The (001) face of elemental silicon-III (6.7-Å-thick slab passivated with hydrogen) was studied in rev-vdW-DF2 (remark: doubtful: it includes the strain energy of another functional's geometry), where its E_surf with the bulk solid and H₂ molecules as reference states equals 0.206 J m⁻². Within SevenNet-0 (machine-learned potential), the (11-20) face of Si₃GeSn₂ (P3m1, #156) (4.1-Å-thick slab passivated with hydrogen) is found to have an E_surf with the bulk solid and H₂ molecules as reference states of 0.116 J m⁻².